DFT results

hafnium(IV) silicate [I4_1/amd], v(Hf)–H(i) pair by PBE0 (remark: the host may rearrange around v_Hf–H_i(+2); the host may rearrange around v_Hf(+1)) -> association energy for (v(Hf)-H(i))^{••} from v(Hf)^{•} + H(i)^{•} (positive if bound) 1.54 eV
corundum (aluminum(III) oxide), Ge(Al)–N(O) pair by HSE -> association energy for (Ge(Al)-N(O))^{••} from Ge(Al)^{•} + N(O)^{•} (positive if bound) -0.06 eV, association energy for (Ge(Al)-N(O))^{•} from Ge(Al)^{•} + N(O)^{×} (positive if bound) 0.40 eV, association energy for (Ge(Al)-N(O))^{×} from Ge(Al)^{•} + N(O)′ (positive if bound) 1.37 eV, association energy for (Ge(Al)-N(O))′′ from Ge(Al)′ + N(O)′ (positive if bound) -0.27 eV
quartz (silicon(IV) oxide) [P3_221], F(O)–Zr(Si) pair by HSE (remark: the host may rearrange around F_O(0)) -> association energy for neutral pair from neutral constituents (positive if bound) 0.61 eV
cubic yttrium sesquioxide, v(O)–v(Y) pair by PBE0 -> association energy for (v(O)-v(Y))′ from v(O)^{••} + v(Y)′′′ (positive if bound) 2.84 eV, association energy for (v(O)-v(Y))′′ from v(O)^{•} + v(Y)′′′ (positive if bound) 1.53 eV, association energy for (v(O)-v(Y))′′′ from v(O)^{×} + v(Y)′′′ (positive if bound) 0.29 eV
m-hafnium(IV) oxide, Mg(Hf)–Nb(Hf) pair by PBE0 -> association energy for (Mg(Hf)-Nb(Hf))′ from Mg(Hf)′′ + Nb(Hf)^{•} (positive if bound) 0.65 eV, association energy for (Mg(Hf)-Nb(Hf))′′ from Mg(Hf)′′ + Nb(Hf)^{×} (positive if bound) 0.12 eV, association energy for (Mg(Hf)-Nb(Hf))′′′ from Mg(Hf)′′ + Nb(Hf)′ (positive if bound) -0.39 eV
wurtzite gallium mononitride, B(Ga)–Sn(Ga) pair by HSE -> association energy for E_F at the VBM (positive if bound) 0.06 eV, association energy for E_F at midgap (positive if bound) 0.11 eV, association energy for E_F at the CBM (positive if bound) 0.11 eV, association energy for neutral pair from neutral constituents (positive if bound) 0.11 eV
baddeleyite (zirconium(IV) oxide), Al(Zr)–La(Zr) pair by r²SCAN -> association energy for (Al(Zr)-La(Zr))′′ from Al(Zr)′ + La(Zr)′ (positive if bound) 0.43 eV
beta-gallium sesquioxide [C2/m], S(O)–S(O) pair by HSE (remark: S_O–S_O(+4) may not be converged; the host may rearrange around S_O–S_O(+4)) -> association energy for (S(O)-S(O))^{••••} from S(O)^{••} + S(O)^{••} (positive if bound) -0.62 eV
calcium difluoride [Fm-3m], La(Ca)–Y(Ca) pair by HSE -> association energy for (La(Ca)-Y(Ca))^{••} from La(Ca)^{•} + Y(Ca)^{•} (positive if bound) -0.52 eV, association energy for (La(Ca)-Y(Ca))^{•} from La(Ca)^{×} + Y(Ca)^{•} (positive if bound) 0.14 eV
wurtzite aluminium nitride, Ca(Al)–v(N) pair by HSE -> association energy for E_F at the VBM (positive if bound) 1.70 eV, association energy for E_F at midgap (positive if bound) 1.65 eV, association energy for E_F at the CBM (positive if bound) 0.61 eV, association energy for neutral pair from neutral constituents (positive if bound) 4.86 eV
4H-carborundum, H(i)–H(i) pair by r²SCAN -> association energy for (H(i)-H(i))^{••} from H(i)^{•} + H(i)^{•} (positive if bound) -0.21 eV, association energy for (H(i)-H(i))^{×} from H(i)′ + H(i)^{•} (positive if bound) 1.67 eV, association energy for (H(i)-H(i))′′ from H(i)′ + H(i)′ (positive if bound) -0.32 eV
hafnium zirconate [Pc], La(Hf)–Sc(Hf) pair, ordered alloy structure by r²SCAN (remark: the host may rearrange around La_Hf–Sc_Hf(0)) -> association energy for (La(Hf)-Sc(Hf))^{×} from La(Hf)^{×} + Sc(Hf)^{×} (positive if bound) 0.68 eV
β-trisilicon tetranitride [P6_3/m], Mg(Si)–O(N) pair by HSE (remark: the host may rearrange around O_N(0)) -> association energy for neutral pair from neutral constituents (positive if bound) 5.36 eV
InGaZnO4 [P2/m], Li on Zn's site next to interstitial F, an ordered alloy by HSE (remark: Li_Zn–F_i(+2) can rearrange into a lower defect; Li_Zn–F_i can rearrange into a lower defect; F_i(+1) can rearrange into a lower defect; F_i can rearrange into a lower defect) -> association energy for (Li(Zn)-F(i))^{••} from Li(Zn)^{•} + F(i)^{•} (positive if bound) 0.35 eV